DFT results

## BiO9Ta3 (P21/m)
G0W0@r2SCAN results
calculated Eg^dir (G0W0, no excitonic effects): 4.61 eV